Calculated properties

Ti3Cu4 (I4/mmm) (+1.5% strain along the [110] axis, no transverse cell relaxation) was studied in EAM (force field) (remark: doubtful: it relaxed to a cell whose proportions differ from the given one's by over 8%), where its energy relative to the unstrained cell equals 1.924 meV/atom and its uniaxial stress, positive in tension equals 2.781 GPa.
Within r²SCAN, PdPt4Ni3 (I4/mmm) (+1% biaxial strain in the (110) plane) (remark: doubtful) is found to have an energy relative to the unstrained cell of 3.391 meV/atom and a mean in-plane stress, positive in tension of 3.869 GPa.
tetradymite-type Bi2Te2Se (R-3m) (+1.5% uniaxial strain along [1-100]) was studied in rVV10, where its energy relative to the unstrained cell equals 1.169 meV/atom and its uniaxial stress, positive in tension equals 0.730 GPa.
MgHf2Ni4Al (P-3m1) ((10-10)-plane biaxial strain: +1%, cell clamped out of plane) was studied in MACE-MPA-0 (machine-learned potential), where its energy relative to the unstrained cell equals 3.177 meV/atom and its mean in-plane stress, positive in tension equals 3.331 GPa.
Within GGA-PBEsol, beta-MgMoO4 (ε_biax = -1.5% in the (001) plane) is found to have an energy relative to the unstrained cell of 3.632 meV/atom and a mean in-plane stress, positive in tension of -2.618 GPa.
A sheet of ZnCl2 (-0.75% biaxial strain in its plane) was studied in r²SCAN, where its energy relative to the unstrained cell equals 1.516 meV/atom and its mean in-plane stress, positive in tension equals -0.520 N/m.
W3Pt (Pm-3n) (+1% biaxial strain in the (001) plane) was studied in EAM (force field), where its energy relative to the unstrained cell equals 5.904 meV/atom and its mean in-plane stress, positive in tension equals 5.653 GPa.
Within PET-OMat-S+D3(BJ) (machine-learned potential), SrAsH (R3m) (-1.5% biaxial strain in the (0001) plane) is found to have an energy relative to the unstrained cell of 2.003 meV/atom and a mean in-plane stress, positive in tension of -1.038 GPa.